pristine Mo(110), surface Mo atom (bonded to 10 Mo, and to N and Ta of the adsorbate; 0.2 Å above the adsorbate-free surface's top heavy atom; one of 3 alike) beside intact adsorbed Ta(NMe2)5, coverage = 0.89/nm2; PBEsol ΔSCF on r²SCAN+rVV10 geometries (remark: its lab check passed, but had no case like this; partly dissociated, with a bond stretched by over 18%; at best metastable, as a reacted form is lower); Mo 3d5/2 core-level binding energy (CLBE, Fermi-level reference, aligned to one measured peak) 227.79 eV; ΔBE(Mo 3d5/2) vs. the substrate peak -0.11 eV